With r2SCAN, we obtain for hexagonal CaAgP [P-62m, No. 189] a highest zone-centre vibration of the computed cell of 268.9 cm⁻¹. Calculations on orthorhombic Ga2SiO5 [Cmcm, No. 63] with r2SCAN yield a highest zone-centre vibration of the computed cell of 932.1 cm⁻¹. With PET-OMat-S (machine-learned potential), we obtain for orthorhombic La2Al4Sn3Si [Amm2, No. 38] (remark: doubtful: it relaxed to a cell whose proportions differ from the given one's by over 8%) a highest zone-centre vibration of the computed cell of 324.1 cm⁻¹ and an energy of mixing from LaAl2Si2 and LaAl2Sn2 in the I4/mmm structure of 18.62 meV/atom. With PET-OMat-S (machine-learned potential), we obtain for orthorhombic ScUCu4Si4 [Imma, No. 74] a highest zone-centre vibration of the computed cell of 400.6 cm⁻¹ and an energy of mixing from UCu2Si2 and ScCu2Si2 in the P4/nmm structure of 5.552 meV/atom. Calculations on triclinic MoWO6 [P1, No. 1] with CHGNet 0.3.0 (machine-learned potential) (remark: doubtful) yield a highest zone-centre vibration of the computed cell of 1017 cm⁻¹ and an energy of mixing from MoO3 and WO3 in the Cc structure of 5.235 meV/atom. With r2SCAN, we obtain for tetragonal Ga2AlAs3 [I-4m2, No. 119] a highest zone-centre vibration of the computed cell of 380.7 cm⁻¹. With MACE-MPA-0+D3(BJ) (machine-learned potential), we obtain for tetragonal Ba2Sr2SO3 [I4/mmm, No. 139] a highest zone-centre vibration of the computed cell of 325.4 cm⁻¹. With SevenNet-l3i5+D3(BJ) (machine-learned potential), we obtain for monoclinic Ca4Ag4Te4ICl3 [Cm, No. 8] a highest zone-centre vibration of the computed cell of 217.8 cm⁻¹. Calculations on trigonal Ba2SrPb2Nb4O15 [P3m1, No. 156] with MACE-MPA-0 (machine-learned potential) yield a highest zone-centre vibration of the computed cell of 822.7 cm⁻¹. Calculations on monoclinic NaLi3O4 [Cm, No. 8] with PBEsol yield a highest zone-centre vibration of the computed cell of 910.8 cm⁻¹. Calculations on rhombohedral Mg2GeO4 [R-3, No. 148] with PBEsol yield a highest zone-centre vibration of the computed cell of 798.6 cm⁻¹. With PBEsol, we obtain for orthorhombic TiGe2O6 [C222, No. 21] a highest zone-centre vibration of the computed cell of 995.3 cm⁻¹. With PBEsol, we obtain for orthorhombic Rb4ICl7 [Amm2, No. 38] a highest zone-centre vibration of the computed cell of 344.3 cm⁻¹. Calculations on tetragonal Sb2Ga2O4SeS [I4mm, No. 107] with MACE-MPA-0 (machine-learned potential) yield a highest zone-centre vibration of the computed cell of 536.1 cm⁻¹.